First-principles data

| Compound | Space group | System | Functional | Electronic DOS in a window of about ±0.2 eV centered on the Fermi energy [states/eV per atom] | Average electron speed at the Fermi level [10⁵ m/s] | Spin polarization P close to the Fermi level [%] | Maximum atom-resolved spin moment [μ_B] |
|---|---|---|---|---|---|---|---|
| Heusler MnPd₂Ge | #225 | (001)-plane biaxial strain: -1.5% | WC | 0.510 | 5.422 | -11.00 | 3.775 |